amorphous In-Ga-Zn oxide (In:Ga:Zn = 1:3:2), O atom (neighbours Ga at 1.82 Å (which has 3 O), Ga at 1.87 Å (4 O), Zn at 1.96 Å (4 O); 2.89 Å from the defect) at an O vacancy (charge +1; the missing O was bonded to 3 Ga; nearest metals Ga at 1.7 Å, Ga at 1.9 Å, Ga at 2.2 Å, Ga at 3.4 Å and Ga at 3.5 Å) by r2SCAN (remark: not checked against measurements; a learned potential made the glass; this form is never the stable one in HSE06) -> isotropic ¹⁷O hyperfine coupling -35.2 MHz, principal ¹⁷O hyperfine value (smallest in size) -23.0 MHz, principal ¹⁷O hyperfine value (middle in size) -23.4 MHz, principal ¹⁷O hyperfine value (largest in size) -59.2 MHz
fcc iridium, vacancy–Ru complex (V_{Ir}–Ru_{Ir}), lowest-energy structure on the migration pathway by RPBE (remark: a rival form or path lies close; the same calculation in PBEsol missed its lab check) -> relaxation volume -6.2 Å³
clean Ru(0001) surface, O atom (bonded to 3 Ru of the surface) of the adsorbed product of the step OMe* → O* + CH3* (earlier: OMe is adsorbed alone), surface coverage 0.99 nm⁻² by RPBE ΔSCF on r2SCAN+rVV10 geometries (remark: the product may have lower forms) -> core-level O 1s binding energy (from the Fermi level, calibrated to one measured line) 530.45 eV
IGZO (InGaZnO4) (space group P2/m), Ag atom occupying a Ga lattice site (Ag_{Ga}), Ga and Zn ordered in rows, charge -1, spin 1/2, about Cs symmetry, nucleus: O with 2 Zn at 1.91 Å, 1 Ga at 1.96 Å and 1 Ag at 2.23 Å, 2.23 Å from the atom with the most spin by DD-PBE0 on HSE06 geometries -> isotropic ¹⁷O hyperfine coupling a -23.5 MHz, axial ¹⁷O hyperfine coupling b (A∥ = a + 2b) -11.5 MHz, quadrupole coupling eQVzz/h of ¹⁷O 0.47 MHz, net spin on the atom (in its Voronoi cell) 0.062 electrons
clean W(110) surface, reaction [C2H5O]* + MoCl5 → Cl* + [C2H5O]MoCl4 at a full inhibitor layer of ethanol (bound by EtOH → C2H5O* + ½ H2; 6.7 per nm²), A = 1.48 nm² per cell by r2SCAN+rVV10 (remark: not checked against measurements; other bonds change too) -> reaction energy (from the separated reactants to the adsorbed products) -2.06 eV
gas-phase dissociative electron attachment e⁻ + OSiMe3 → SiMe3 + O⁻, parent molecule: trimethylsiloxyl radical by ωB97M-V//ωB97X-D3(BJ) (remark: not checked against measurements) -> thermochemical threshold energy at 0 K 3.59 eV
one added water molecule (whole or as two hydroxyls) in amorphous In-Ga-Zn oxide (In:Ga:Zn = 4:2:3), mean over sites beside voids by HSE06 (remark: a learned potential made the glass; not checked against measurements, and a related check on crystals missed) -> energy as two hydroxyls less that as the whole molecule -0.58 eV
Ru on graphene (one adsorbed atom) by transition-state theory on r2SCAN+rVV10 (remark: this method missed its lab check on barriers) -> rate per path of hopping in the easiest direction (25 °C) 41000 s⁻¹, rate per path of hopping in the easiest direction (100 °C) 2e+06 s⁻¹, rate per path of hopping in the easiest direction (250 °C) 1.7e+08 s⁻¹, rate per path of hopping in the easiest direction (400 °C) 2e+09 s⁻¹
gaseous WF2⁺, quartet, cation of: tungsten difluoride by ωB97X-D3(BJ) -> zero-point energy 0.106 eV
Si–Si bond rupture in aqueous medium with HF2⁻ as the etching species (silicon represented by the cluster Si(SiH3)(OH)2–SiH3), 3 additional explicit H₂O, etchant at 1 mol L⁻¹, associative reaction path by LC-ωPBE-D3(BJ)/SMD//B3LYP-D4 (remark: this method missed its lab check; the change with temperature is unreliable) -> log10 of the Eyring rate per bond in s⁻¹ (80 °C, 1 mol/L of etchant) 0.8
the reaction SiCl2I* → SiClI* + Cl* on Si-terminated Mo3Si(110) by harmonic transition-state theory on optB88-vdW//rev-vdW-DF2 (remark: the same calculation in rev-vdW-DF2 missed its lab check on barriers) -> log10 of the forward rate constant in s⁻¹ (200 °C) 9.3, log10 of the forward rate constant in s⁻¹ (300 °C) 10.0, log10 of the forward rate constant in s⁻¹ (400 °C) 10.4, log10 of the backward rate constant in s⁻¹ (300 °C, per site at unit coverages) 11.1
CH3CHCH adspecies on the Al termination of Al3Ta(110) by rev-vdW-DF2 -> net Bader charge on the adsorbate -0.95 e, work function change on adsorption (one adsorbate per 1.4 nm²) -0.24 eV, highest harmonic wavenumber of the adsorbate 3019 cm-1
O interstitial defect in amorphous Ga2O3, site that at defect charge 0 hosts a peroxo group, with two O–Ga bonds of 1.95 and 1.97 Å from one O and two of 1.91 and 2.03 Å from the other by r2SCAN (remark: a learned potential made the glass; not checked against measurements, and a related check on crystals missed; a single hole may be bound too weakly; one site in one model) -> transition level below conduction band (0/-1) 1.40 eV, transition level below conduction band (-1/-2) 1.49 eV, transition level above valence band (0/-1) 1.01 eV, transition level above valence band (-1/-2) 0.92 eV
amorphous Al2O3 surface bearing 7.2 OH groups per nm², reaction O-H* + Hf(NMe2)4 → O-Hf(NMe2)3* + HNMe2 (Hf(NMe2)4 = tetrakis(dimethylamido)hafnium) at a full inhibitor layer of aniline (bound by aniline + OH* → C6H6N* + H2O; 4.5 per nm²), less one molecule per cell,, cell footprint 1.11 nm², gas pressure set to 10 Pa by transition-state theory on optB88-vdW//r2SCAN+rVV10 (remark: not checked against measurements; from a constrained structure, not a true saddle; one patch of a glass that a learned potential made; the final products' energy is unknown; the slab has a lower form; with estimated vibrations) -> log10 of the net rate per site in s⁻¹, ignoring competing reactions (150 °C) -50.9, log10 of the net rate per site in s⁻¹, ignoring competing reactions (250 °C) -42.4, log10 of the net rate per site in s⁻¹, ignoring competing reactions (350 °C) -36.6
ScAl7N8 (space group Cm), interstitial O (O_{i}), ordered compound, μ_i set to the pure elements by HSE06 (remark: a lower state may be missing; not checked against measurements) -> formation energy with Fermi level in mid gap 0.47 eV, most stable charge with Fermi level in mid gap 0.00 e, formation energy with Fermi level at valence band top (charge +2) -0.67 eV, formation energy with Fermi level at valence band top (charge +1) -0.67 eV, formation energy with Fermi level at valence band top (charge 0) 0.47 eV, formation energy with Fermi level at valence band top (charge -2) 6.90 eV
amorphous HfSiO4, one Kr atom, at one cell's lowest site, centred 3.32 Å from the nearest atom of the undisturbed glass, closest contact Kr to O 3.38 Å by r2SCAN+rVV10 (remark: not checked against measurements; a learned potential made the glass) -> solution energy (from the free gas, negative if bound) -0.38 eV, zero-point correction to the solution energy 0.01 eV
reaction Mo(N(CH3)2)2(NH)* + H* → Mo(N(CH3)2)(NH)* + HN(CH3)2* on Mo/N-terminated β-Mo2N(001) by harmonic transition-state theory on optB88-vdW//rev-vdW-DF2 (remark: the same calculation in rev-vdW-DF2 missed its lab check on barriers; the saddle is only one stage's, and another may be higher; DFT didn't follow the whole path) -> log10 of the forward rate constant in s⁻¹ (200 °C, per site at unit coverages) -5.0, log10 of the forward rate constant in s⁻¹ (300 °C, per site at unit coverages) -1.6, log10 of the forward rate constant in s⁻¹ (400 °C, per site at unit coverages) 0.8, log10 of the backward rate constant in s⁻¹ (300 °C, per site at unit coverages) -0.6
clean Rh(111) surface, F atom (bonded to 2 Rh of the surface) of reacted ClF3 (split into Cl (on Rh) and 3 × F (on Rh)), surface coverage 1.01 nm⁻² by RPBE ΔSCF on r2SCAN+rVV10 geometries (remark: not checked against measurements; other products may be lower) -> core-level F 1s binding-energy shift (relative to F bonded to Cl in gaseous ClF3, the mean over its unlike such atoms, after adding the adsorbate-free surface's work function) -5.52 eV
SiMe2Cl2 adsorbed on bare NiSi(010), in the setting Pnma, whose b is the shortest axis, coverage 0.89 per nm², intact by r2SCAN+rVV10 (remark: the thin slab distorts; the surface is metastable, as it has a lower form; at best metastable, as a reacted form is lower in r2SCAN+rVV10) -> deformation energy of the surface 0.09 eV, deformation energy of the adsorbate 0.02 eV, interaction energy of the deformed adsorbate and surface -0.81 eV, nonlocal dispersion term of the adsorption energy -0.40 eV
gaseous SiCl(NCO), name: chloro(isocyanato)silicon by ωB97M-V without VV10//ωB97X-D3(BJ) -> dipole moment 1.06 D
gas-phase dissociative electron attachment e⁻ + PEt2 → PEt + C2H5⁻ by r2SCAN-D4//ωB97X-D3(BJ) (remark: not checked against measurements) -> thermochemical threshold energy at 0 K 3.03 eV
cassiterite (tin dioxide), Nb–N complex (Nb_{Sn}–N_{O}), charge 0, atom: Sn with 5 O at 2.05 to 2.08 Å and 1 N at 2.08 Å, 2.1 Å from the defect by HSE06 ΔSCF on r2SCAN geometries (remark: such values missed their lab check, which had only other elements) -> core-level Sn 3d binding-energy shift (relative to the perfect crystal) -0.22 eV
MoAl12 (space group Im-3), relaxed using the r2SCAN functional by r2SCAN -> ballistic conductance per area (across the (001) plane) 0.334 ×10¹⁵ S/m², ballistic conductance per area (across the (110) plane) 0.349 ×10¹⁵ S/m², ballistic conductance per area (across the (111) plane) 0.345 ×10¹⁵ S/m²
alpha-tin monoxide, S atom occupying an O lattice site (S_{O}), each chemical potential set to the energy per atom of the pure element by rev-vdW-DF2 with HSE06 band edges (remark: an unsure finite-size correction; not checked against measurements) -> formation energy with Fermi level in mid gap 3.47 eV, most stable charge with Fermi level in mid gap 0.00 e
gaseous (cyclopentadienyl)tris(dimethylamido)hafnium (HfCp(NMe2)3), C atom (bonded to H, 2 C and Hf; one of 5 alike), one molecule in free space by PBEsol ΔSCF on r2SCAN+rVV10 geometries (remark: its lab check passed, but lacked some of these elements) -> core-level C 1s binding energy (from the vacuum level, calibrated to one measured line) 290.00 eV, core-level C 1s binding-energy shift (relative to C bonded to 4 H in gaseous CH4) -0.84 eV
amorphous SiO2 surface bearing 4.1 OH groups per nm², reaction [C4H10O2Si]H* + RuO4 → [C4H10O2Si]ORuO2(OH)* at a full inhibitor layer of butyltrihydroxysilane (bound by Si(nBu)(OH)3 + H* → SiC4H11O2* + H2O; 2.8 per nm²), A = 1.45 nm² per cell by r2SCAN+rVV10 (remark: not checked against measurements; one patch of a glass that a learned potential made; the slab has a lower form) -> transition-state energy (relative to the separated reactants) 0.70 eV, activation barrier (from the adsorbed state) 1.18 eV, reaction energy (from the separated reactants to the adsorbed products) -0.85 eV
amorphous In-Zn-O with In:Zn = 1:3, Zn atom (bonded to 4 O; 3.74 Å from the defect) at interstitial H (charge -1; as H on metal; nearest metals Zn at 1.6 Å, Zn at 1.8 Å, In at 2.2 Å, Zn at 2.6 Å and Zn at 3.4 Å) by r2SCAN (remark: such values missed their lab check; a learned potential made the glass; usually not the lowest form at this charge; includes a lasting rearrangement of the glass) -> quadrupole coupling C_Q of ⁶⁷Zn 20.1 MHz, field-gradient asymmetry η 0.73
non-bridging O bonded to one Hf near the a-HfO2/1L WSe2 interface, 1.2 Å into the amorphous HfO2 from interface 1, total charge 0, reaction: O-H + H′2 → O-H′ + HH′ by r2SCAN+rVV10 + transition-state theory with a kT/h prefactor (remark: one path at one site in one model; more than one step, with one saddle converged; not checked against measurements) -> log10 of the zero-point-corrected forward rate per second (at 125 °C) 2.5, log10 of the zero-point-corrected forward rate per second (at 400 °C) 7.0, log10 of the zero-point-corrected reverse rate per second (at 125 °C) 2.5, log10 of the zero-point-corrected reverse rate per second (at 400 °C) 7.0
the gas-phase reaction Y(MeCp)3 + NH3 → Y(MeCp)2(NH2) + MeCpH by PBE0-D3(BJ) (remark: not checked against measurements) -> reaction enthalpy at 298 K 80.8 kJ/mol, reaction entropy at 298 K and 1 bar 48 J/(mol K)
I atom elimination from SeI4 upon gas-phase electron capture to leave the SeI3⁻ anion by B2GP-PLYP-D3(BJ)//ωB97X-D3(BJ) (remark: not checked against measurements) -> thermochemical threshold energy at 0 K -3.07 eV
gas-phase dissociative electron attachment e⁻ + B(O)Me → BMe + O⁻ by B2GP-PLYP-D3(BJ)//ωB97X-D3(BJ) (remark: not checked against measurements) -> thermochemical threshold energy at 0 K 7.94 eV
divanadium nitride (V2N) (space group P-31m), W in solid solution, element-rich limits at μ_i = μ_i(pure element) or where a vacancy formation energy reaches zero, other compounds neglected by optB86b-vdW on r2SCAN geometries (remark: the same calculation in r2SCAN missed its lab check; this route is in doubt) -> equilibrium activation energy of diffusion by V vacancies, from its most stable site (V-rich) 5.89 eV, equilibrium activation energy of diffusion by V vacancies, from its most stable site (N-rich) 4.25 eV